Simulation summary

Task: estimate the PBE+D3(BJ) result for a sheet of HfSSe in R3m (3-layer-thick film).
Answer: cleavage energy 0.44 J/m²

Task: estimate the DFT-PBEsol result for a (0 1 0)-oriented surface of WRuO4 in Cmmm (6.8 Å thick film).
Answer: work function 5.47 eV

Task: estimate the PET-OMAD-S (machine-learned potential) result for a (11-20)-oriented surface of WC-type molybdenum mononitride in P-6m2 (7.1 Å thick film).
Answer: surface energy 2.08 J/m²

Task: estimate the WC result for Si-site Ga (next to 4 Si) in ordered Sn0.125Si0.875 in P-43m (sublattice concentration 1/28) (remark: doubtful: it includes the strain energy of another functional's geometry).
Answer: substitution energy 0.30 eV

Q: What does DFT-PBE give for a (0 1 0)-oriented surface of Co2Si-type dinickel germanide (5.8 Å thick film)?
A: The surface energy is 1.52 J/m².

Q: What does DFT-r2SCAN give for a neutral O-site vacancy (4-fold site) in CuGaGe2O6 in R3 (vs. pure elements, 40 atoms/cell) (remark: doubtful: it includes the strain energy of another functional's geometry)?
A: The formation energy is 3.52 eV.

Task: estimate the PBE+D3(BJ) result for neutral Al on the As site (next to 1 Al and 3 In) in ordered In0.5Al0.5As in Ima2 (supercell size: 32 atoms) (remark: doubtful: the moment doesn't fit the electron count, so bands are partly filled on this k-mesh).
Answer: computed gap between filled and empty levels 0.000 eV

Q: What does DFT-PBE give for a neutral N-site vacancy (next to 6 W) in W2MoN3 in P-6m2 (vs. pure elements, 24 atoms/cell) (remark: doubtful: it includes the strain energy of another functional's geometry)?
A: The formation energy is 0.63 eV.

Task: estimate the r²SCAN+rVV10 result for a sheet of hafnium pentatelluride (remark: doubtful: the k-points may have missed a band edge, or a crossing of bands).
Answer: electron affinity 4.41 eV

Q: What does DFT-PBE give for a (1 0 0)-oriented surface of epsilon-Ag3Sn (7.3 Å thick film)?
A: The work function is 4.36 eV.

Q: What does HSE06@PBE give for Li-site Cd in ordered Na0.75Li0.25I in P-43m (sublattice concentration 1/4)?
A: The computed widest gap near the Fermi level is 3.005 eV, the computed gap between filled and empty levels is 0.751 eV, the net spin moment of the cell is 1 μB and the largest spin moment on one atom is 0.192 μB.

Task: estimate the HSE06@PBE result for a (11-20)-oriented surface of B2NP in P3m1 (5.8 Å thick film).
Answer: computed smallest direct gap 1.822 eV

Task: estimate the DFT-HSE06 result for a neutral Zn-site vacancy (site 3 of 3) in ordered Mg0.25Zn0.75O in P3m1 (supercell size: 32 atoms).
Answer: net spin moment of the cell 2 μB and largest spin moment on one atom 0.458 μB

Task: estimate the HSE06@PBE result for a (1 0 0)-oriented surface of ordered Cd0.5Zn0.5O in Pmn21 (5.1 Å thick film).
Answer: computed smallest direct gap 2.547 eV

Q: What does PBE+D3(BJ) give for the (100) surface of Al5P3As2 in Imm2 (7.9 Å film)?
A: The computed band gap is 1.31 eV.

Task: estimate the DFT-PBEsol result for a (0 1 0)-oriented surface of silver(III) oxide in Fdd2 (9.6 Å thick film).
Answer: electron affinity 6.45 eV

Q: What does DFT-PBE give for a (0001)-oriented surface of Li3Ga2 in R-3m (18.4 Å thick film) (remark: doubtful: it includes the strain energy of another functional's geometry)?
A: The surface energy is 1.71 J/m².

Q: What does DFT-r2SCAN give for a (1 1 0)-oriented surface of ordered CsBr0.5I0.5 in P4/mmm (12.4 Å thick film)?
A: The mean distance to the nearest neighbour is 3.760 Å, the distance between the film's outermost nuclei is 9.778 Å and the shortest distance between two atoms is 3.663 Å.

Task: estimate the HSE06@PBE result for BaSnS2 in P21/c.
Answer: computed widest gap near the Fermi level 2.197 eV and computed gap between filled and empty levels 2.197 eV
Measurements on BaSnS2 (P21/c) find a band gap of 2.4 eV (monoclinic).

Task: estimate the DFT-PBEsol result for P substituting for O (site 2 of 3) in CO2 in Ima2 (6.25% P).
Answer: net spin moment of the cell 1 μB and largest spin moment on one atom 0.408 μB

Q: What does PBEsol+D3 give for a (1 1 0)-oriented surface of strontium hexaboride in Pm-3m (11.8 Å thick film)?
A: The work function is 4.84 eV.
Experiment gives SrB6 (Pm-3m) a work function of 2.67 eV (Richardson constant 0.14 A/cm2K2).

Task: estimate the HSE06@PBE result for ordered In0.5Ga0.5Se in P-3m1.
Answer: computed band gap 1.08 eV

Q: What does r²SCAN+rVV10 give for a (0 1 0)-oriented surface of Ta3Mo2 in Fmmm (4.6 Å thick film)?
A: The density of states within about 0.2 eV of the Fermi level is 1.220 states/eV per atom.

Q: What does DFT-PBE give for Li3PSeS3 in Cm?
A: The mean distance from S to its nearest neighbour is 2.072 Å and the mean distance from Se to its nearest neighbour is 2.234 Å.